Computed values

When the aqueous cleavage of the Si-C bond of SiF3-CH3 (a cluster model of a low-k organosilicate) by acid hydrolysis with H3O⁺ (4 further explicit waters, etchant at 1 mol/L, associative path) is calculated with LC-ωPBE-D3(BJ)/SMD//B3LYP-D4 (remark: this method missed its lab check; probably too high, as the hydronium must stay beside the bond), the Gibbs energy of the reactant complex relative to the separated reactants (25 °C) is 31.7 kJ/mol, the Gibbs energy of the first transition state relative to the separated reactants (Si-O forms and H transfer, 25 °C) is 74.6 kJ/mol, the Gibbs energy of the intermediate relative to the separated reactants (adduct, 25 °C) is 68.0 kJ/mol, the Gibbs energy of the second transition state relative to the separated reactants (Si-O forms, Si-C breaks and H transfer, 25 °C) is 168.0 kJ/mol and the Gibbs energy of the product complex relative to the separated reactants (25 °C) is -35.3 kJ/mol.
We ran HSE06-D3(BJ)//r2SCAN+rVV10 on the etch step HCl(g) → Cl (on 1 Ga) + H (on 1 N) (HCl splitting its H-Cl bond, starting over Ga and N) on clean GaN(10-10) surface (0.99 nm² surface cell) and found that its calculated gap of the thin slab with its surface states (before the step) is 2.82 eV, its highest occupied level of the slab (before the step, relative to vacuum) is -6.32 eV, its lowest unoccupied level of the slab (before the step, relative to vacuum) is -3.50 eV and its calculated gap of the thin slab with its surface states (with the products adsorbed) is 2.89 eV.
We ran PBE0-D3(BJ)/SMD//B3LYP-D4 on H2SO4-mediated Si–O bond scission in the SiO2 model cluster Si(OSiH3)2F-OSiH3 in water (explicit solvation by 3 extra waters, 1 molar etchant in preassociated form, associative channel) (remark: this method missed its lab check) and found that its Gibbs energy of the reactant complex relative to the separated reactants (25 °C) is 35.3 kJ/mol, its Gibbs energy of the first transition state relative to the separated reactants (Si-O forms, 25 °C) is 69.8 kJ/mol, its Gibbs energy of the first intermediate relative to the separated reactants (adduct, 25 °C) is 65.5 kJ/mol, its Gibbs energy of the second intermediate relative to the separated reactants (adduct, 25 °C) is 78.3 kJ/mol and its Gibbs energy of the product complex relative to the separated reactants (25 °C) is 44.3 kJ/mol.
When Ta in fcc Cu at the Σ = 11 symmetric tilt boundary, GB plane (113), rotation axis [1-10] (1 solute atom per 0.85 nm²) is calculated with r²SCAN (remark: only its sign was checked against measurements), the Rice-Wang change in the work of separation per solute atom (negative if embrittling) (solute left where the cleavage finds it) is 1.23 eV and the change in the work of separation per area (solute left where the cleavage finds it) is 0.23 J/m².
We ran rev-vdW-DF2 on RuH2(PF3)3* dissociation to RuH(PF3)3* + H* over the Ru/Si-terminated CsCl-type RuSi(110) slab (remark: this method puts whole depositions too far uphill) and found that its reaction energy (each species adsorbed separately) is -0.28 eV.
When an O atom (bonded to 1 Ga and 2 Zn; 2.73 Å from the defect) at interstitial H (charge +1; as a hydroxyl; nearest metals Ga at 2.5 Å, Zn at 2.5 Å, Ga at 2.7 Å, Ga at 3.4 Å and In at 3.4 Å) in amorphous InGaZnO4 quenched at 270 K/ps is calculated with HSE06 on r2SCAN geometries (remark: such values missed their lab check; a learned potential made the glass), the quadrupole coupling C_Q of ¹⁷O is 3.70 MHz.
We ran GGA-PBEsol on amorphous LiAl (melt-quenched) (remark: a learned potential made the glass) and found that its shortest distance from Al to the nearest Al is 2.52 Å, its shortest distance from Al to the nearest Li is 2.47 Å and its shortest distance from Li to the nearest Li is 2.44 Å.
When the second intermediate in the aqueous cleavage of the Si-O bond of Si(CH2SiH3)(OH)2-OSiH3 (a cluster model of a low-k film or a silane's monolayer) by HF (3 further explicit waters, etchant at 1 mol/L, associative path; at this point: adduct) is calculated with B3LYP-D4/C-PCM, the Si-O distance (bond to the leaving group) is 1.974 Å, the Si-F distance (new bond) is 1.703 Å and the angle between the new bond and the bond to the leaving group is 174 degrees.